DFT results

Formula, Symmetry, System, Functional, Remark, Result
cubic MgSe8Zn7, "F-43m, No. 216", "zinc-site rhodium, ordered-alloy cell, site 4b, Se coordination number 4, mean interatomic distance to these Se atoms 2.47 Å", DFT (r2SCAN), -, "distance from the Rh atom to its nearest neighbour, Se (charge -1) 2.54 Å; displacement of the Rh atom from the lattice site (charge -1) 0.18 Å"
the reaction NbBr5* → NbBr4* + Br* on Si-terminated NbSi2(10-12) precovered with 13.7 Si per nm², -, 1.53 nm² cell, harmonic transition-state theory on optB88-vdW//rev-vdW-DF2, "the same calculation in rev-vdW-DF2 missed its lab check on clean surfaces' barriers; the surface itself rearranges; the layer has a lower arrangement that the search missed; the barrier may be too high, as the path starts above the reactants' lowest state; may be too fast, as any rise to the separated fragments isn't counted", log10 of the forward rate constant in s⁻¹ (200 °C) 8.2; log10 of the forward rate constant in s⁻¹ (300 °C) 9.0; log10 of the forward rate constant in s⁻¹ (400 °C) 9.6
Pca2₁ HfO2 with La on 6.25% and Nb on 6.25% of the cation sites, -, "(001) thin film, in-plane biaxial strain 0%, one Hf28La2Nb2O64 quasirandom supercell, homogeneous ferroelectric switching along the Pbcm path in which O²⁻ penetrates the cation planes", DFT (r2SCAN), not checked against measurements, "switching barrier 164.4 meV per formula unit; energy of the reversed state relative to the start, with the dopants left in place 1.9 meV per formula unit; spontaneous polarization (half the charge switched along c) 70.2 μC/cm²"
monoclinic O2Zr, "P21/c, No. 14", "zirconium-site manganese, μ_tot(q = +1) = 4 μB, μ_tot(q = 0) = 3 μB", hybrid DFT (HSE06), "the spin is unsure; the host also self-traps holes; from an extrapolated curve; such barriers missed their lab check, and real ones can be far lower", classical capture barrier from the configuration-coordinate curves (hole capture at charge 0) 0.04 eV; Marcus capture barrier (hole capture at charge 0) 0.04 eV
restructured C54 TiSi2(001) with 30.6 F nm⁻² adsorbed on the initially bare surface, -, lateral cell area of 1.57 nm², r²SCAN+rVV10, "a rebuilt layer, which a real surface needn't reach", "mean Bader charge before the modification (surface Si bonded to 1 F of the added atoms) -0.60 e; mean Bader charge after the modification (surface Si bonded to 1 F of the added atoms) 0.55 e; mean length of the intact back bonds to Si, Ti before the modification (surface Si bonded to 1 F of the added atoms) 2.576 Å; mean length of the intact back bonds to Si, Ti after the modification (surface Si bonded to 1 F of the added atoms) 2.652 Å"
5-atom Nb cluster on the bare TaC(100) surface, -, "lowest-energy geometry found, no chemical reaction with the support", r²SCAN+rVV10, this method missed its lab check, binding energy per atom against isolated adatoms (positive if bound) 1.43 eV; energy per atom relative to the bulk metal 1.00 eV; binding energy per atom against free atoms (positive if bound) 5.76 eV; energy to split into adsorbed clusters of 3 and 2 atoms 2.24 eV
monoclinic HfO2, "P21/c, No. 14", "carbon-magnesium pair (C(O)–Mg(Hf)), charge 0, spin 1, on the O site with 3 Hf at a mean 2.08 Å, about C1 symmetry, nucleus: O with 3 Hf at 2.02 to 2.11 Å, 2.73 Å from the atom with the most spin", PBEsol on HSE06 geometries, "the ground state is unsure; the sign means little, as η is near 1", quadrupole coupling eQVzz/h of ¹⁷O -0.60 MHz
AsGa, -, "arsenic-beryllium pair (As(Ga)–Be(Ga)), charge 0, spin 1/2, about Cs symmetry, nucleus: Ga with 4 As at 2.45 to 2.46 Å, 6.13 Å from the atom with the most spin", hybrid DFT (HSE06), -, net spin on the atom (in its Voronoi cell) 0.007 electrons; net s spin on the atom (in its PAW sphere) 0.003 electrons; net p spin on the atom (in its PAW sphere) 0.003 electrons
α-cristobalite SiO2(101) surface with 4.9 single silanol groups per nm², -, "band of the umbrella of CH3 bonded to Si (3 modes per cell) at the reacting site before the step O-SiMe3* + HfCl4 → O-HfCl3* + SiMe3Cl (earlier: SiMe3(NMe2) binds at O-H and loses NMe2 as HNMe2), lateral cell size 1.6 nm²", rev-vdW-DF2, such values missed their lab check in r2SCAN+rVV10, harmonic wavenumber (intensity-weighted mean) 1243 cm-1
H_i in amorphous Ga2O3, -, "simulation cell of 180 atoms, sample ID 8", r²SCAN + transition-state theory, "a learned potential made the glass; the activation energy is too high, to judge by measurements", "log10 of the diffusivity's Arrhenius prefactor in cm²/s (charge +1, 100 to 400 °C) -1.4"
"chlorinated α-Al2O3(0001), with 5.1 terminal Cl and 5.1 bridging OH per nm²", -, "recoil ejection of OH from the surface, kick along the outward normal to the group OH as a whole, which has 3 O-Al bonds to the surface and whose O lies 2.63 Å below the highest atom, 1.37 nm² cell at 0 K, one trajectory after a recoil of 10.66 eV", r²SCAN molecular dynamics, -, magnetic moment within the OH's atomic spheres (at 63.67 fs) 0.77 μB; magnetic moment within the OH's atomic spheres (at 78.91 fs) 0.77 μB; magnetic moment within the OH's atomic spheres (at 94.5 fs) 0.73 μB
carbon adatom on gold (100), -, -, RPBE, not checked against measurements, adsorption energy from the free atom (negative if bound) -4.204 eV
zinc blende AlN co-doped with 16.7% Sr and 16.7% Si on the cation sites, -, "0 GPa, Al32Sr8Si8N48 quasirandom supercell, single configuration", DFT (LDA), not checked against measurements, lattice constant a 4.485 Å
Ga_Ru in a-Ru80P20, -, averaged over the different sites, RPBE on r²SCAN geometries, the same calculation in r2SCAN missed its lab check; a learned potential made the glass; some hops end in hardly any well; sites were chosen for an easy hop of the host's atom, activation energy of the vacancy hop relative to Ru's own (barrier difference less binding) -0.82 eV
cubic Al3InP4, "P-43m, No. 215", "aluminum-site niobium, ordered alloy, chemical potentials referenced to the elemental phases", rev-vdW-DF2 with HSE06 band edges, not checked against measurements, formation energy with Fermi level in mid gap 2.35 eV; most stable charge with Fermi level in mid gap 1 e
rhombohedral GaInO4Zn, "R3m, No. 160", "indium-site strontium, modeled as ordered, 1 x 10^20 defects per cm^3 of charge -1, ignoring phonon scattering by free carriers, mean over all directions", PBEsol (partly with r²SCAN force constants) + T-matrix and Boltzmann transport, "the same calculation in r2SCAN missed its lab check on dopants that give free carriers; the real, disordered material conducts heat much less well", lattice thermal conductivity at 300 K (with only the defect's mass change) 22.5 W/(m K)